r²SCAN run on amorphous phase of In-Ga-Zn-O with 1:3:6 cation stoichiometry, Zn atom (bonded to 4 O; 2.18 Å from the defect) at an O vacancy holding one H (charge +1; as H on metal; the missing O was bonded to 2 In, 1 Ga and 1 Zn; nearest metals In at 1.8 Å, Zn at 2.2 Å, Ga at 2.2 Å, In at 2.5 Å and Zn at 3.4 Å) (remark: not checked against measurements; a learned potential made the glass; includes a lasting rearrangement of the glass; without the cell's charged background, about 0.2 eV higher per unit of positive charge; with the core hole its sign may differ) finished: Zn 1s BE shift (initial state only) vs. mean Zn BE of the defect-free film = -0.23 eV, initial-state Zn 1s core-level shift (CLS) from the same atom's binding energy in the pristine structure = 0.08 eV
HSE06 on r2SCAN+rVV10 geometries run on a free-standing (010) film of 6 cation layers cut from polar orthorhombic (Pca21) Hf0.5Zr0.5O2, polar axis c, Hf and Zr in alternate planes, with 1 × (O replaced by 2 F) on each face per 27 Å² cell (remark: not checked against measurements; the k-mesh can miss a band edge) finished: IP (average of both sides) = 9.77 eV, E_vac − E_CBM averaged over both faces = 4.03 eV, computed bandgap (counting any surface states) = 5.75 eV